At the r2SCAN level, the (112) surface plane of Na3BI6 (space group C2/m) shows a surface energy γ of 0.08 J/m2.

At the r2SCAN level, NbVMn6 (space group P4/mmm) shows a volume per atom of 14.8 Å^3/atom.

At the HSE06 level, Na14LaTcSi4O20 (space group I-4) shows a computed minimum direct energy gap of 2.06 eV and a computed electronic band gap Eg with SOC included of 2.06 eV.

According to r²SCAN+rVV10, Ti2MoAs5 (space group C2/m) has a calculated density of 6.71 g/cm³, an energy relative to the most stable decomposition products of 131 meV/atom, a cohesive energy Ec of 4.43 eV atom⁻¹ and a N(EF) of 0.19 per eV per atom.

At the r²SCAN+rVV10 level, La2MgSnTe6 (space group P4/nmm) shows a formation energy of -1.22 eV atom⁻¹.

At the PBEsol+DMFT at 600 K with a fixed double counting level, MgMn7 (space group Im-3m) (double counting: fixed, bands: pbesol, kelvin: 600) shows a magnetic-ion contribution to the states at the poorer edge of the DMFT gap (0 if there is no gap or a wide band sets it) of 0.00 % and a mean persistent Mn moment (DMFT) of 3.53 μB.

At the r2SCAN level, ThB (space group Pnma) (non-spin-polarized) shows a formation energy of -0.31 eV atom⁻¹.

At the HSE06 level, K2SrTc2O5F2 (space group P2_1/m) shows a computed minimum direct energy gap of 3.00 eV.